First-principles data

r2SCAN meta-GGA predicts that MnAlSi (Fdd2, #43) has a net magnetic moment of 0.0 μB/atom.
a learned potential, on slabs that it relaxed and DFT didn't predicts that Fe4SnSe9 (P-1, #2) has a mean surface energy of the equilibrium shape, from slabs that a learned potential relaxed and DFT didn't of 0.53 J/m², a share of the equilibrium shape on its main form of face, from slabs that a learned potential relaxed and DFT didn't of 63 %, a flatness of the equilibrium shape, from slabs that a learned potential relaxed and DFT didn't of 3.11, an elongation of the equilibrium shape, from slabs that a learned potential relaxed and DFT didn't of 1.04 and a sphericity of the equilibrium shape, from slabs that a learned potential relaxed and DFT didn't of 0.72.
HSE06 hybrid DFT gives MgZn2As2 (P-3m1, #164) a theoretical least direct gap of 1.60 eV and a theoretical band gap with spin-orbit coupling of 0.59 eV.
r²SCAN+U predicts that TlAl7Cr7GeSb8O48 (Cmm2, #35) (remark: the magnetic order is undecided) has a largest atomic moment of 1.79 μB, a magnetisation of 0.22 T and a lead of parallel spins over the best other order of 0.0 meV per magnetic atom.